Simulation summary

At the optB88-vdW//rev-vdW-DF2 level, ScCp3 adsorbed on Al/Sc-terminated Al3Sc(111) precovered with 2.5 (Cp) per nm² (periodic surface cell of 2.03 square nanometres) (remark: the same calculation in rev-vdW-DF2 missed its lab check on clean surfaces; the surface itself rearranges; an adsorbed state may be short-lived) shows an adsorption energy (negative if bound) of -1.19 eV and a change in adsorption energy from the clean surface (positive if weaker) of 0.32 eV.
According to r2SCAN with semicore states, an O atom (bonded to 3 In and 1 Zn at 1.97 to 2.25 Å) in amorphous mixed oxide of indium, gallium and zinc in the atomic proportions 2:1:3 (defect-free, melt-quenched sample 4) (remark: such values missed their lab check; a learned potential made the glass) has a quadrupole coupling C_Q of ¹⁷O of -2.43 MHz.
According to optB86b-vdW on r2SCAN geometries, silicon diffusion via vacancies in NiAl (Pm-3m, cubic) (from substitutional Si on the Ni sublattice plus an Ni vacancy, the most stable pair having Si on an Al site) (remark: the same calculation in r2SCAN missed its lab check; an upper bound) has an activation energy of diffusion at a fixed vacancy concentration of 1.82 eV.
At the r2SCAN+rVV10 level, the Pt(111)/Pca2_1-Hf0.5Zr0.5O2(111)/Pt(111) junction in short circuit (6 cation planes thick, ordered alloy, fcc Pt strained to fit the film, abrupt single-domain model, polarization counted from cubic fluorite, with 1 O added for each outermost cation at its top interface, at the bottom electrode) (remark: this method missed its lab check; an electrode reconstructed; includes any change in the interface's bonding) shows a change in the electron barrier on polarization switching (pointing away from the electrode minus toward it) of 0.21 eV and an effective screening length of 0.028 Å.
According to G0W0@ωB97X-D3(BJ)//ωB97X-D3(BJ), gaseous Fe(C4H6) (name: (butadiene)iron) (remark: not checked against measurements) has a binding energy of occupied level 1 (counted from the highest, with levels of like energy grouped) of 6.9 eV, a binding energy of occupied level 2 (counted from the highest, with levels of like energy grouped) of 7.4 eV, a binding energy of occupied level 3 (counted from the highest, with levels of like energy grouped) of 7.8 eV, a binding energy of occupied level 4 (counted from the highest, with levels of like energy grouped) of 8.2 eV, a binding energy of occupied level 5 (counted from the highest, with levels of like energy grouped) of 9.3 eV and a binding energy of occupied level 6 (counted from the highest, with levels of like energy grouped) of 10.2 eV.
According to r²SCAN, an O vacancy near the interface of SiO2 on Si0.5Ge0.5(001) strained to Si (5.7 Å into the amorphous SiO2 from interface 1, total charge 0, reaction: Si-Si + H2 → Si-H + H-Si) (remark: one path at one site in one model; the reactants have a lower arrangement; not checked against measurements) has a forward barrier of 1.67 eV and a reaction energy (final less initial state) of -1.73 eV.
At the rev-vdW-DF2 level, the TS geometry for migration of atomic sulfur into Pd(100) (1.6 S atoms per nm², between the lowest-energy surface and subsurface (depth ≤ 2.15 Å) sites) (remark: the saddle leads back to the surface on both sides, so it isn't this hop's and may be wrong) shows a strain energy of the host lattice of 0.08 eV.
At the level of a collision-limit estimate on r2SCAN-D4//PBE0-D3(BJ), the gas-phase reaction LaCp2(NEt2) → LaCp2 + NEt2 (remark: not checked against measurements) shows a log10 of an upper bound on the high-pressure rate constant in s⁻¹ (200 °C) of -14.7, a log10 of an upper bound on the high-pressure rate constant in s⁻¹ (300 °C) of -8.5 and a log10 of an upper bound on the high-pressure rate constant in s⁻¹ (400 °C) of -4.2.
At the HSE level, an O atom (bonded to 4 Hf at 2.09 to 2.26 Å; 2.5 Å from the defect's centre; 3.9 Å into the amorphous HfO2 from the interface) at an O vacancy (charge 0; 5.3 Å into the amorphous HfO2 from the interface) in a stack of HfO2 on (001) silicon (remark: one small model of the interface) shows an intrinsic-atomic-orbital (IAO) charge of O (ground state) of -0.75 e.
At the ωB97M-V/SMD//B3LYP-D4 level, the reaction intermediate for cleavage of the Ga–N bond in GaF2(H2O)-NHGa(OH)2(H2O) (GaN cluster model) by HF in aqueous solution (3 further explicit waters, etchant at 1 mol/L, a path on which the metal first binds the new group; at this point: with the bond whole and a new group other than water on the metal) shows a Ga-N Wiberg bond order (bond to the leaving group) of 0.52, an intrinsic atomic orbital charge on the central Ga of 1.42 e and an intrinsic atomic orbital charge on the leaving N of -0.95 e.
At the PBEsol on HSE06 geometries level, N on O's site next to N on O's site in rutile SnO2 (P42/mnm) (charge -1, spin 1/2, about Cs symmetry, nucleus: Sn with 6 O at 2.04 to 2.07 Å, 4.7 Å from the atom with the most spin) shows a net spin on the atom (in its Voronoi cell) of -0.001 electrons.
At the r²SCAN level, the molybdenum–hydrogen complex (Mo_W–H_i) in tungstenite (WS2) (P6_3/mmc, hexagonal) (2H polytype, at the measured lattice, charge -1, Cs symmetry, local vibrational mode: the highest of 4, mainly a stretch of S-H) shows a share of the mode's kinetic energy (on the defect's H) of 0.98, a share of the mode's kinetic energy (on an S 1.45 Å from the defect's H) of 0.02 and an angle of the motion from the c axis (for the defect's H) of 52 degrees.
According to HISS, a-In-Ga-Zn-O (In:Ga:Zn = 4:2:3) containing an O_i defect (site-averaged) (remark: a learned potential made the glass; not checked against measurements; it may sooner change its charge at some sites; a lower hop is often missed; the sites that gave a value needn't be typical) has a lowest single-hop barrier (charge -2, the spare oxide ion moves on) of 0.70 eV.
According to RPBE//rev-vdW-DF2, the reaction Rh(hfac)(CO)2* + O* → Rh(hfac)(CO)* + CO2* on Rh(100) (hfac: hexafluoroacetylacetonate) (remark: this method puts whole depositions too far uphill) has a reaction energy (each species adsorbed separately) of 0.56 eV.
At the r²SCAN level, an O atom (bonded to 1 In and 2 Zn; 2.84 Å from the defect) at interstitial H (charge -1; as H on metal; nearest metals Zn at 1.6 Å, Zn at 2.4 Å, Zn at 2.4 Å, Zn at 2.7 Å and Zn at 3.2 Å) in a-InZnO (In:Zn = 1:3) (remark: not checked against measurements; a learned potential made the glass; usually not the lowest form at this charge; includes a lasting rearrangement of the glass; without the cell's charged background, about 0.2 eV higher per unit of positive charge; with the core hole its sign may differ) shows an initial-state O 1s binding-energy shift (relative to its element's mean in the defect-free film) of -0.81 eV and an initial-state O 1s binding-energy shift (relative to the same atom without the defect) of -0.08 eV.
At the r2SCAN with semicore states level, an O atom (bonded to 2 Ga and 1 Zn at 1.86 to 1.89 Å) in amorphous In-Ga-Zn oxide (In:Ga:Zn = 1:4:1) (defect-free, quenched sample 5) (remark: such values missed their lab check; a learned potential made the glass) shows a quadrupole coupling C_Q of ¹⁷O of 4.98 MHz.
At the GGA-PBEsol level, the band of the Ga-O stretch of OH bonded to Ga (the higher in wavenumber of 2 such; one mode per cell) at the reacting site before the step O-H* + WF6 → O-WF5* + HF on amorphous InGaZnO4 surface model (OH coverage = 6.9 nm⁻²) (slab model with a cell area of 1.2 nm²) (remark: not checked against measurements; one small patch, and a learned potential made the glass; rough, from few k-points) shows an infrared intensity (per cell, summed over both in-plane directions) of 82 km/mol.
According to HSE06 on r2SCAN+rVV10 geometries, La- and P-codoped o-Hf0.5Zr0.5O2 (Pca2₁), La at 6.25% and P at 6.25% of the cation sublattice (stress-free, one Hf14Zr14La2P2O64 SQS, most favourable unconstrained ferroelectric reversal path identified in a cell of 32 f.u.) (remark: the polar phase is strongly distorted; a more distorted form of the stress-free polar phase is lower) has a calculated band gap (at the transition state) of 5.30 eV.
At the r2SCAN+rVV10 level, the reaction In-O + CH3OH → In-OCH3 + H-O of one molecule with one In-O bond in a-In2O3 (minimum encountered when sampling such bonds) (remark: this method missed its lab check on reaction energies; a learned potential made the glass; the search is unsure in glasses with a metal; the attacked bond doesn't fully break) shows a reaction energy (from the free gas and the empty glass, negative if favourable) of 0.38 eV.
According to harmonic transition-state theory on rev-vdW-DF2, the reaction Ir(CH2CHCHCH2)(Cp)* → Ir(CH2CHCCH2)(Cp)* + H* on Ir(111) precovered with 1.9 (Cp) per nm² (periodic surface cell of 1.61 square nanometres) (remark: this method missed its lab check on clean surfaces' barriers; the layer has a lower arrangement that the search missed; any barrier to entering the layer is left out; may be too fast, as any rise to the separated fragments isn't counted) has a log10 of the reaction probability per collision from the gas (300 °C, if the layer doesn't block it) of 0.0.
According to r2SCAN on HSE06 geometries, iridium incorporated on the aluminum sublattice in w-AlN (charge 0, spin 1, about C3v symmetry, nucleus: Al with 4 N at 1.88 to 1.91 Å, 2.96 Å from the atom with the most spin, mean of 3 alike) has a quadrupole coupling eQVzz/h of ²⁷Al of -2.39 MHz and a net spin on the atom (in its Voronoi cell) of 0.002 electrons.
At the HSE06 on r2SCAN+rVV10 geometries level, Gd- and F-doped o-HfO2 (Pca2₁), Gd on 6.25% of cation sites and F on 3.12% of anion sites (no applied stress, one quasirandom Hf30Gd2O62F2 supercell, single-domain homogeneous reversal, Pbcm-mediated, O crossing from one side of the cation planes to the other) (remark: not checked against measurements) shows a switching barrier of 197.8 meV per formula unit.
At the r²SCAN level, vacancy-mediated sulfur diffusion on the oxygen sublattice in θ-Al2O3 (C2/m, monoclinic) (path: the lowest for long-range travel along one line, charge +2) (remark: a rival form or path lies close; not checked against measurements) shows a lowest principal value of the saddle's elastic dipole less the ground state's orientation average (positive if it expands the crystal) of -21.0 eV, a middle principal value of the saddle's elastic dipole less the ground state's orientation average (positive if it expands the crystal) of 4.3 eV and a highest principal value of the saddle's elastic dipole less the ground state's orientation average (positive if it expands the crystal) of 7.4 eV.
At the optB88-vdW//rev-vdW-DF2 level, the Cl adatom on I-precovered, Al-terminated Al3Ta(110) (2.9 I/nm²) (periodic surface cell of 1.4 square nanometres) (remark: the same calculation in rev-vdW-DF2 missed its lab check on clean surfaces) shows an adsorption energy (negative if bound) of -3.69 eV and a change in adsorption energy from the clean surface (positive if weaker) of 0.21 eV.